Simulation summary

* Si2CGe (R3m), +1.5% uniaxial strain along [11-20], other dimensions held: DFT-PBE density of states within about 0.2 eV of the Fermi level 0.210 states/eV per atom, energy relative to the unstrained cell 0.999 meV/atom, uniaxial stress, positive in tension 1.752 GPa
* cubic ordered Cd0.5Zn0.5Ga2O4 (F-43m): DFT-PBEsol (remark: doubtful) hole mass (harmonic mean over directions) 1.932 m_e
* HfWTi2O8 (Pm), -3% uniaxial strain along [100]: DFT (r2SCAN) longest distance from W to its first shell of neighbours 2.039 Å, mean transverse strain 1.127 %
* rhombohedral Co3Ni2Si10 (cobalt nickel silicide) (R-3m), -4.5% biaxial strain in the (11-20) plane: GFN1-xTB (tight binding) energy relative to the unstrained cell 40.45 meV/atom, mean in-plane stress, positive in tension -11.09 GPa